First-principles data

With detailed balance with unit sticking on rev-vdW-DF2, we obtain for SiH3OC(CH3)(CHC(CH3)(O)) adsorbed on Mo(111) (remark: this method missed its lab check on binding energies; a lower, chelated state may have been missed) a log10(k_des/s⁻¹) at 200 °C of -20.9, a log10(k_des/s⁻¹) at 300 °C of -13.9 and a log10(k_des/s⁻¹) at 400 °C of -9.0.